Computed values

compound  space group  theory  remark  theoretical electronic band gap [eV]
monoclinic K3SmTb2Te6 (potassium samarium terbium telluride)  C2/m, #12  hybrid DFT (HSE06)  4f levels left out  1.88
orthorhombic Ac-Pt-Zn compound Ac2PtZn3  Pmm2, #25  DFT (r2SCAN)  -  0.00
orthorhombic K4BiF (potassium bismuth fluoride)  Cmcm, #63  hybrid DFT (HSE06)  -  0.74
monoclinic RbFeBr4 (rubidium iron bromide)  P21/m, #11  hybrid DFT (HSE06)  -  3.09
tetragonal K2TlCuCl5 (potassium thallium copper chloride)  P4/mmm, #123  hybrid DFT (HSE06)  -  0.00
LiHfNiAl  F-43m  hybrid DFT (HSE06)  -  1.04
monoclinic Ti3La3O8Se2  P21/m, #11  hybrid DFT (HSE06)  -  1.75
monoclinic Na2Sc2HfSe6 (sodium scandium hafnium selenide)  C2/m, #12  hybrid DFT (HSE06)  -  1.88
orthorhombic CsAuNpS3 (cesium gold neptunium sulfide)  Cmcm, #63  hybrid DFT (HSE06)  -  1.87
orthorhombic C6H4Cl2N2NiS  Pmma, #51  r2SCAN+rVV10  -  1.54
cubic K6CaI8 (potassium calcium iodide)  Fm-3m, #225  hybrid DFT (HSE06)  -  5.13
La6Pd2PtN  P21/c  DFT (r2SCAN)  -  0.00
triclinic C8H10ClN3O2  P-1, #2  hybrid DFT (HSE06)  -  3.95
PbFeIO6  P312  hybrid DFT (HSE06)  -  2.69
YZr2Cu  Immm  DFT (r2SCAN)  -  0.00
orthorhombic GaBa2GeTe5  Cmc21, #36  r2SCAN+rVV10  -  0.00